DFT results

LaPdSi [P-6m2], +2.4% uniaxial strain along [1-100] by AM05 -> electronic density of states near the Fermi level (within about 0.2 eV) 0.831 states/eV per atom, mean Fermi velocity ⟨vF⟩ 3.474 10⁵ m/s, E_strain 2.765 meV atom⁻¹, uniaxial stress σ (positive in tension) 1.498 GPa
Er2BiN2 [I4/mmm] by SevenNet-l3i5 (machine-learned potential) (remark: without LO-TO splitting) -> maximum zone-center phonon frequency (no LO-TO splitting) 496 cm-1
CoInO4 [P2_1/c] by HISS -> magnetic moment per atom 0.33 Bohr magnetons per atom
SrZn2AlSi [Imm2] by DFT-PBEsol -> electronic density of states near the Fermi level (within about 0.2 eV) 0.216 states/eV per atom, VRH shear modulus G 54.51 GPa, Hill-averaged Young's modulus 129.2 GPa, direction-averaged Drude plasma frequency 4.408 eV, direction-averaged resistivity scaling figure of merit (ρ0λ) 22.04 10⁻¹⁶ Ω m², polycrystalline Poisson's ratio ν (Hill average) 0.185
Cs2SrMnI6 [Fm-3m] by DFT (LDA) -> hole conductivity effective mass (directional harmonic mean) 0.683 m0, highest spin magnetic moment among all atomic sites 4.292 Bohr magnetons
HfTi2B6 [P6/mmm], on the lattice of HfZr2B6 by DFT-r2SCAN -> phonon-limited basal-plane resistivity at 300 K 9.838 uOhm cm, c-axis ρe-ph at 300 K 11.59 uOhm cm, total EPC strength λ 0.144, conduction-electron mean free path at 300 K 24.50 nm
Cs2AlGaF8 [I4/mmm] by optB88-vdW -> mean atomic volume 16.0 Å^3/atom
Zr2VFe3 [R-3m], at 8 GPa by r2SCAN+rVV10 (remark: doubtful) -> calculated band gap Eg 0.00 eV